clean (-111)-oriented monoclinic HfO2 surface, Ga atom (bonded to 3 C, and to O of the surface) of intact adsorbed GaMe3, at a coverage of 0.76/nm² / r2SCAN+rVV10 / shortest bond length Ga-C 1.96 Å / longest bond length Ga-C 2.08 Å / bond length Ga-O (to the surface) 1.94 Å / height above the adsorbate-free surface's top heavy atom 1.8 Å